Simulation summary

WVS2Se2 (P1) by HSE12s → electronic density of states near the Fermi level (within about 0.4 eV) 0.372 states/eV per atom
PdIn (#221), substitutional Na impurity at the In site (Na_In), 1 in 16 by DFT (PBEsol) → electronic density of states near the Fermi level (within about 0.4 eV) 0.357 states/eV per atom
Y2RhPt5 (#55) by N12 → electronic density of states near the Fermi level (within about 0.4 eV) 0.809 states/eV per atom
Ba2TiRuO6 (#123), neutral Ru monovacancy (V_Ru), 40-atom cell by r2SCAN meta-GGA → electronic density of states near the Fermi level (within about 0.4 eV) 0.386 states/eV per atom
Ca5Cu2Cd (#69), substitutional Sr impurity at the Ca site (Sr_Ca) (9-fold site), 1 in 20 by HSE06 hybrid DFT → electronic density of states near the Fermi level (within about 0.4 eV) 0.556 states/eV per atom
LaRhSi2 (#15) by vdW-DF2 → electronic density of states near the Fermi level (within about 0.4 eV) 0.552 states/eV per atom
TaIr (#51), substitutional vanadium impurity at the Ir site (site 2 of 2), 8.33% V by r2SCAN+SOC → electronic density of states near the Fermi level (within about 0.4 eV) 0.718 states/eV per atom
Hf3FeCo2 (P-3m1), neutral Co-on-Hf antisite (next to 4 Co and 4 Fe), 36-atom cell by r2SCAN+rVV10 → electronic density of states near the Fermi level (within about 0.4 eV) 0.467 states/eV per atom, near-E_F spin polarization 30.69 %, net magnetic moment of the simulation cell (spin only) 14.24 Bohr magnetons, maximum site-projected spin moment 1.995 Bohr magnetons